First-principles data

formula; space group; case; functional; remark; calculated smallest direct gap [eV]
monoclinic indium niobate; C2/m; -; PBEsol; -; 3.798
Al4SSeTe2; -; sheet; HSE06; doubtful: differences from other cells or methods may come from unequal k-meshes, smearings or other settings; 2.447
tetragonal CdS2SeZn2; I-4m2; +2% strain along the [100] axis, no transverse cell relaxation; r2SCAN; -; 1.757
trigonal C5Si4Sn; P3m1; -; PBE+D2; -; 2.203
monoclinic In2Ga3AlAs6 (indium gallium aluminum arsenide); Cm; -; r2SCAN; -; 0.636
calcite-type scandium borate; -; ε_biax = +2.4% in the (0001) plane; mBJ; -; 5.254
orthorhombic CaSrSn2Se6 (calcium strontium tin selenide); Imm2; -; r2SCAN; doubtful: the gap is so narrow that the bands may be crossed or inverted; 0.186
orthorhombic zinc diselenite; Pbcn; -; HSE06; -; 4.295
orthorhombic BaSrZr2O6 (barium strontium zirconium oxide); Amm2; -; r2SCAN+rVV10; -; 4.107
rhombohedral ScGaN2 (scandium gallium nitride); R-3m; -; PBE0; -; 3.171
orthorhombic In2AlN3 (indium aluminum nitride); Cmc2_1; -; HSE06@PBE; -; 2.001
trigonal Ga2AlAs3 (gallium aluminum arsenide); P3m1; -; LDA; -; 0.331